Calculated properties

## cubic Cu in Fm-3m, (100) cleavage through a layer of substitutional Ca on Cu sites, Γ_Ca = 3.92 nm⁻² (1 per 4 primitive 2D cells), cell charge q = 0, cleaved between atomic planes spaced by 1.79 Å
r²SCAN results
remark: not checked against measurements
change in the rigid work of separation per Ca atom (from the pure crystal's): -1.06 eV
peak traction (in rigid separation): 18.1 GPa
relative change in the peak traction (from the pure crystal's): -23.2 %

## α-quartz SiO$_2$, K$_{\mathrm{i}}$-Al$_{\mathrm{Si}}$ complex, charge 0, atom: O with 1 Si at 1.58 Å, 1 Al at 1.76 Å and 1 K at 2.38 Å, 1.8 Å from the defect
PBEsol ΔSCF on r²SCAN geometries results
remark: such values missed their lab check
core-level O 1s binding-energy shift (relative to the perfect crystal): -1.11 eV

## β-Si3N4(0001) with 6.0 OH and 6.0 NH per nm², band of the symmetric N-C stretch of CH3 bonded to N (3 modes per cell) at the reacting site after the step O-H* + Hf(NMe2)4 → O-Hf(NMe2)3* + HNMe2, 1.5 nm² cell
GGA-PBEsol results
remark: not checked against measurements; the product may have lower forms
infrared intensity (per cell, field normal to the surface): 200 km/mol

## gaseous GeMeF2, name: difluoro(methyl)germanium
binary-encounter-Bethe (BEB) theory on G0W0 levels//ωB97X-D3(BJ) results
remark: not checked against measurements
total electron-impact ionization cross section at 10 eV: 0.0232 Å²
total electron-impact ionization cross section at 12 eV: 0.166 Å²
total electron-impact ionization cross section at 15 eV: 0.493 Å²
total electron-impact ionization cross section at 20 eV: 2.09 Å²
total electron-impact ionization cross section at 30 eV: 4.75 Å²
total electron-impact ionization cross section at 50 eV: 7.26 Å²